- (213)-oriented Ni1 Sn3 Sr1 surface (space group #107), ISPIN = 1: r2SCAN specific surface energy 0.73 J m-2
- (001)-oriented Ca1 Ni1 Si1 surface (space group #129), ISPIN = 1: r2SCAN specific surface energy 0.50 J m-2